DFT results

formula & case & functional & remark & result \\
\hline
1,3-cyclohexadiene molecule adsorbed on the (101̄1) surface of ruthenium & chd: 1,3-cyclohexadiene & rev-vdW-DF2 & this method missed its lab check; some starts fell apart, so it may be short-lived & ΔE_ads (negative for stable adsorption) -2.73 eV; ΔE_f [CH₄(g)/H₂(g) reference] 3.82 eV \\
HF adsorbed on diamond(100)-(2×1) with one H on each dimer atom & coverage 0.99 per nm², intact & ωB97M-V//r²SCAN+rVV10 & not checked against measurements & binding energy to the surface (negative if bound) -0.11 eV \\
Si-terminated TiSi(210) slab with SiH₄ adsorbed (bulk axes b < c < a) & - & rev-vdW-DF2 & this method missed its lab check & ΔE_ads (negative for stable adsorption) -1.13 eV \\
MoO₂Br on Mo(110) with 10.7 preadsorbed O atoms per nm² & 1.12 nm² cell & optB88-vdW//rev-vdW-DF2 & the same calculation in rev-vdW-DF2 missed its lab check on clean surfaces; the layer rearranges into a higher form than its reference, and a lower one may exist; the layer has a lower arrangement that the search missed & ΔE_ads (negative for stable adsorption) -3.89 eV \\
MgCp2 adsorbed on hydroxylated monoclinic HfO2(-111), with 2.3 terminal OH, 2.3 bridging OH and 2.3 H2O per nm² & coverage 0.76 per nm², intact & HSE06-D3//r²SCAN+rVV10 & not checked against measurements; partly dissociated, with a bond stretched by over 18%; a bond of the surface opens & binding energy to the surface (negative if bound) -1.60 eV \\
H2S adsorbed on α-cristobalite SiO2(101) with 4.9 NH2 per nm² & coverage 0.61 per nm², intact & HSE06-D3//r²SCAN+rVV10 & not checked against measurements; the surface is metastable, as it has a lower form & binding energy to the surface (negative if bound) -0.49 eV \\
H2 adsorbed on Si-terminated NiSi2(111) & - & rev-vdW-DF2 & this method missed its lab check & ΔE_ads (negative for stable adsorption) -0.05 eV \\
SiF₂ adsorbed on the clean anatase TiO₂(101) surface & coverage 0.86 per nm², intact & rev-vdW-DF2//r²SCAN+rVV10 & not checked against measurements; the gap nearly closes, so it's sensitive to the cell and method & binding energy to the surface (negative if bound) -3.01 eV \\
iPrOH adsorbed on amorphous Al2O3 with 7.2 OH per nm² & coverage 0.90 per nm², intact & HSE06-D3//r²SCAN+rVV10 & not checked against measurements; one small patch, and a learned potential made the glass; the surface is metastable, as it has a lower form & binding energy to the surface (negative if bound) -1.19 eV \\
atomic O adsorbed on bare Si0.5Ge0.5(100), with buckled dimers (p(2×2)) & coverage 0.82 per nm² & ωB97M-V//r²SCAN+rVV10 & the same calculation in r2SCAN+rVV10 missed its lab check; one random arrangement of the alloy; a bond of the surface opens & binding energy to the surface (negative if bound) -6.82 eV; adsorption energy with respect to 1/2 O₂(g) -4.14 eV \\
H₂O₂ at the CH₃-terminated Si(111) surface, one CH₃ per topmost Si & coverage 0.87 per nm², intact & RPBE-D3//r²SCAN+rVV10 & not checked against measurements; at best metastable, as a reacted form is lower in r2SCAN+rVV10 & binding energy to the surface (negative if bound) -0.16 eV \\
CH₃NH₂ adsorbed on the Si-terminated (112) surface of tetragonal WSi₂ & - & RPBE//rev-vdW-DF2 & the same calculation in rev-vdW-DF2 missed its lab check & ΔE_ads (negative for stable adsorption) -0.75 eV; energy of formation from CH₄(g), NH₃(g) and H₂(g) 0.41 eV \\